{"formula": "a C vacancy with added 3 H near the interface of nitrided SiO2 on the polar faces of 4H-SiC", "case": "3.8 Å into the 4H-SiC from interface 1, the Si face, (0001), of 4H-SiC against nitrided SiO2", "xc": "r2SCAN", "remark": "one site in one model; shallow levels aren't counted", "stable charge with the Fermi level at the VBM of 4H-SiC [e]": 1, "stable charge with the Fermi level at the CBM of 4H-SiC [e]": -1}